* CsCl-type AlRh: PBE lattice constant a 3.002 angstrom [experiment: a = 2.99 Å (CsCl type)]
* ordered NiGe0.5Si0.5 in #11, nickel-site cobalt (site 1 of 2), 12.5% Co: PBEsol lattice constant a 5.225 angstrom, b 3.339 angstrom, c lattice constant 5.687 angstrom, doped-site bond distance d_avg, averaged over the 10 nearest neighbours 2.501 angstrom, change in cell volume per atom -0.519 %
* ordered W0.5Mo0.5S2 in #187, molybdenum-site niobium, under +3% of biaxial strain in the (0001) plane, 1 in 4: PBE+D3(BJ) lattice constant a 3.245 angstrom, c lattice constant 11.90 angstrom, doped-site bond distance d_avg, averaged over the 6 nearest neighbours 2.447 angstrom, change in cell volume per atom -0.763 %
* platinum in #166, under +2.4% of biaxial strain in the (111) plane: LDA lattice constant a 2.825 angstrom, c lattice constant 6.574 angstrom
* ordered InAs0.5Sb0.5 in #156: r2SCAN lattice constant a 4.468 angstrom, c lattice constant 7.363 angstrom
* ordered Sc0.25In0.75N in #221: PBEsol lattice constant a 4.605 angstrom
* In4Ga2P3Sb3 in #25, antimony-site germanium (site 1 of 3), 1 in 6: PBEsol lattice constant a 4.177 angstrom, b 4.254 angstrom, c lattice constant 18.43 angstrom, doped-site bond distance d_avg, averaged over the 4 nearest neighbours 2.611 angstrom, change in cell volume per atom -1.923 %
* Si2CGe in #31, carbon-site boron, 12.5% B: PBE lattice constant a 3.417 angstrom, b 7.202 angstrom, c lattice constant 4.992 angstrom, doped-site bond distance d_avg, averaged over the 4 nearest neighbours 2.015 angstrom, change in cell volume per atom 0.975 %
* PbSi2N4 in I-42d, Al substituting for Pb, 1 in 4: PBE lattice constant a 6.816 angstrom, c lattice constant 6.989 angstrom, doped-site bond distance d_avg, averaged over the 4 nearest neighbours 1.900 angstrom, change in cell volume per atom -3.738 %
* alpha-germanium(II) telluride, tellurium-site bismuth, under +1% of biaxial strain in the (0001) plane, 1 in 16: PBEsol lattice constant a 4.197 angstrom, c lattice constant 10.27 angstrom, doped-site bond distance d_avg, averaged over the 6 nearest neighbours 2.950 angstrom, change in cell volume per atom -0.712 %
* ZrTi2N3 in #71: PBEsol lattice constant a 3.059 angstrom, b 4.350 angstrom, c lattice constant 9.197 angstrom, volumetric mass density 6.214 g/cm^3, nearest-neighbor distance averaged over all atoms 2.120 angstrom, minimum interatomic distance 2.092 angstrom
* GaAl2N3 in #36: PBEsol lattice constant a 9.403 angstrom, b 5.426 angstrom, c lattice constant 5.062 angstrom, volumetric mass density 4.262 g/cm^3, nearest-neighbor distance averaged over all atoms 1.899 angstrom, minimum interatomic distance 1.888 angstrom